Simulation summary

At the DFT-LDA level, tetragonal In4SrGe3 [P4/mmm] shows an atomic volume of 24.6 Å³ per atom.